## Si4CSn2Ge in No. 1, Cm order with 33% unlike pairs
HSE06 hybrid DFT results
computed band gap Eg: 0.00 eV

## InSb2Al2P5 in No. 20
HSE06 hybrid DFT results
computed band gap Eg: 0.00 eV